| formula | space group | system | method | surface energy γ [J/m²] |
|---|---|---|---|---|
| VNi2P3(110) | Pmc2_1 | without spin polarization | r²SCAN | 1.1 |
| BaIn2Ge2 | P-3m1 | (0001) surface | GGA-PBEsol | 0.6 |
| CaPtAl6(102) | P4/mmm | - | r²SCAN | 1.1 |
| Sc3Ni4Ge4(121) | Immm | without spin polarization | r²SCAN | 1.5 |
| Sc3ZnC | Pm-3m | (210) surface | r²SCAN | 1.6 |
| AgCu2AsTe4 | I-42m | (312) surface | r2SCAN+rVV10 | 0.4 |
| CBr3F(100) | Pnma | - | r2SCAN+rVV10 | 0.1 |
| Ca2BiO2(AsO4) | Cmc2_1 | (221) face | r²SCAN | 0.8 |